Task: estimate the PBE0 result for K₂CuAs (Cmcm) ((001) in-plane biaxial strain of -2.25%, no out-of-plane cell relaxation).
Answer: calculated minimum direct band gap 2.720 eV

Task: estimate the PBEsol result for TiWO₅ (Pmn2₁) (-2% [010] uniaxial strain).
Answer: calculated minimum direct band gap 1.363 eV

Q: What does GW (G0W0@PBE) give for magnesium sulfide (MgS) (Fm-3m) (in the unit cell of MgSe)?
A: The calculated minimum direct band gap is 3.804 eV.

Task: estimate the HSE06@PBE result for Sn₂S₃Se (Cm) (under 3 GPa pressure).
Answer: calculated minimum direct band gap 1.500 eV

Task: estimate the SCAN result for InY₂AlN₄ (P-4m2).
Answer: calculated minimum direct band gap 1.228 eV

As measured, unstrained ZnO (P63mc) has a band gap of 3.2 eV (bulk).
Task: estimate the GW (G0W0@LDA) result for zinc oxide (ZnO) (+1% [0001] uniaxial strain).
Answer: calculated minimum direct band gap 2.158 eV

Measurements on unstrained ZnSe (wurtzite, P63mc) find a band gap of 2.8 eV (300 K, direct).
Task: estimate the PBEsol result for wurtzite ZnSe (P63mc) (+3% biaxial strain in the (0001) plane).
Answer: calculated minimum direct band gap 1.066 eV

Q: What does PBE give for AgZn₂InSe₄ (I-42m)?
A: The calculated minimum direct band gap is 0.380 eV.

Q: What does PBE+D3(BJ) give for matlockite-type BaFI (-0.75% [110] uniaxial strain)?
A: The calculated minimum direct band gap is 4.152 eV.

Q: What does PBE+D3(BJ) give for CdZnO₂ (Cm) (shear strain of +3.38% between the [010] and [100] directions) (remark: doubtful: the gap is so narrow that the bands may be crossed or inverted)?
A: The calculated minimum direct band gap is 0.075 eV.

Measurements on NaBr (Fm-3m) find a band gap of 7.4 eV.
Q: What does GW (G0W0@PBE) give for rock-salt sodium bromide (Fm-3m)?
A: The calculated minimum direct band gap is 6.583 eV.

Task: estimate the B3LYP result for Au4NF (P-43m).
Answer: calculated minimum direct band gap 1.104 eV